We ran Meep, on r2SCAN with the gap of HSE06 on Al₂Ti₂TaNbO₁₂ (space group Cm, monoclinic) and found that its wire-grid extinction ratio at 193 nm is 42.3 dB and its wire-grid transmittance at 193 nm is 27 %. We ran Meep, on r2SCAN with the gap of HSE06 on Ga2Al3SI9 (space group P-1) and found that its wire-grid extinction ratio at 193 nm is 48.1 dB and its wire-grid transmittance at 193 nm is 27 %. When Ca₂MgZn₄ON₄ (space group P2₁/m, monoclinic) is calculated with Meep, on r2SCAN with the gap of HSE06, the wire-grid extinction ratio at 193 nm is 39.6 dB and the wire-grid transmittance at 193 nm is 26 %. We ran Meep, on r2SCAN+rVV10 with the gap of HSE06 on Sn7Te3S10Cl8 (space group P1) (gap: HSE06, wavelength: 193, period: 100, width: 30, height: 150) and found that its wire-grid extinction ratio at 193 nm is 35.5 dB and its wire-grid transmittance at 193 nm is 26 %. When LiAlSb₄O₈ (space group P-4b2, tetragonal) (gap: HSE06, wavelength: 193, period: 100, width: 30, height: 150) is calculated with Meep, on r2SCAN with the gap of HSE06, the wire-grid extinction ratio at 193 nm is 33.5 dB and the wire-grid transmittance at 193 nm is 29 %. We ran Meep, on r2SCAN with the gap of HSE06 on AuCl (space group P4₂/ncm, tetragonal) and found that its wire-grid extinction ratio at 193 nm is 26.8 dB and its wire-grid transmittance at 193 nm is 28 %. We ran Meep, on r2SCAN+rVV10 with the gap of HSE06 on La₁₆As₂O₁₆Te₃Se₂ (space group C2/m, monoclinic) and found that its wire-grid extinction ratio at 193 nm is 37.3 dB and its wire-grid transmittance at 193 nm is 24 %. When La₂Ti₂O₇ (space group P2₁, monoclinic) (gap: HSE06, wavelength: 193, period: 100, width: 30, height: 150) is calculated with Meep, on r2SCAN with the gap of HSE06, the wire-grid extinction ratio at 193 nm is 40.0 dB and the wire-grid transmittance at 193 nm is 26 %. When GaSnNbO₆ (space group Pna2₁, orthorhombic) is calculated with Meep, on r2SCAN with the gap of HSE06, the wire-grid extinction ratio at 193 nm is 36.4 dB and the wire-grid transmittance at 193 nm is 25 %. We ran Meep, on r2SCAN on Ni₂MnS₃ (space group Imm2, orthorhombic) and found that its wire-grid extinction ratio at 193 nm is 30.2 dB and its wire-grid transmittance at 193 nm is 30 %. When KInGaAlS₄ (space group C2/c, monoclinic) (gap: HSE06, wavelength: 193, period: 100, width: 30, height: 150) is calculated with Meep, on r2SCAN with the gap of HSE06, the wire-grid extinction ratio at 193 nm is 34.5 dB and the wire-grid transmittance at 193 nm is 26 %. We ran Meep, on r2SCAN with the gap of HSE06 on CaAl₂N₂ (space group P6₃/mmc, hexagonal) and found that its wire-grid extinction ratio at 193 nm is 36.0 dB and its wire-grid transmittance at 193 nm is 27 %. When K₄Dy₃BiSe₈ (space group R-3m, rhombohedral) (gap: HSE06, wavelength: 193, period: 100, width: 30, height: 150) is calculated with an index that was given by hand (remark: with an index that was given by hand), the wire-grid extinction ratio at 193 nm is 62.9 dB, the wire-grid transmittance at 193 nm is 28 %, the film's refractive index n at 193 nm is 2.21 and the film's extinction coefficient k at 193 nm is 1.18. We ran Meep, on r2SCAN on CoRuSiP (space group Pmn21) and found that its wire-grid extinction ratio at 193 nm is 28.0 dB and its wire-grid transmittance at 193 nm is 31 %. We ran Meep, on r2SCAN+rVV10 on Cd₃Se₄ (space group C222, orthorhombic) and found that its wire-grid extinction ratio at 193 nm is 28.3 dB and its wire-grid transmittance at 193 nm is 27 %. When MgNi₂V₂O₈ (space group Cmce, orthorhombic) is calculated with Meep, on r2SCAN with the gap of HSE06, the wire-grid extinction ratio at 193 nm is 36.7 dB and the wire-grid transmittance at 193 nm is 23 %. When KMgInS3 (space group Cmcm) is calculated with Meep, on r2SCAN with the gap of HSE06, the wire-grid extinction ratio at 193 nm is 38.5 dB and the wire-grid transmittance at 193 nm is 20 %. When Ba3GaN3H2 (space group P21) is calculated with Meep, on r2SCAN with the gap of HSE06, the wire-grid extinction ratio at 193 nm is 35.0 dB and the wire-grid transmittance at 193 nm is 27 %. We ran Meep, on r2SCAN with the gap of HSE06 on Sr₅Ge₂N₆ (space group C2/m, monoclinic) (gap: HSE06, wavelength: 193, period: 100, width: 30, height: 150) and found that its wire-grid extinction ratio at 193 nm is 46.2 dB and its wire-grid transmittance at 193 nm is 28 %. When TiSb₂O₅ (space group C2/c, monoclinic) is calculated with Meep, on r2SCAN+rVV10 with the gap of HSE06, the wire-grid extinction ratio at 193 nm is 37.6 dB and the wire-grid transmittance at 193 nm is 22 %. We ran Meep, on r2SCAN on La₂Pd₁₁Ga₃Th₄O₁₀ (space group Cmce, orthorhombic) and found that its wire-grid extinction ratio at 193 nm is 34.7 dB and its wire-grid transmittance at 193 nm is 30 %. We ran an index that was given by hand on CuNbO₃ (space group R3c, rhombohedral) (gap: HSE06, wavelength: 193, period: 100, width: 30, height: 150) (remark: with an index that was given by hand) and found that its wire-grid extinction ratio at 193 nm is 45.1 dB, its wire-grid transmittance at 193 nm is 28 %, its film's refractive index n at 193 nm is 2.24 and its film's extinction coefficient k at 193 nm is 1.11. We ran Meep, on r2SCAN on Gd₃RuN₄ (space group Pmmm, orthorhombic) and found that its wire-grid extinction ratio at 193 nm is 34.6 dB and its wire-grid transmittance at 193 nm is 26 %. When K₂PdPt₃S₆ (space group R-3m, rhombohedral) is calculated with Meep, on r2SCAN with the gap of HSE06, the wire-grid extinction ratio at 193 nm is 31.7 dB and the wire-grid transmittance at 193 nm is 30 %.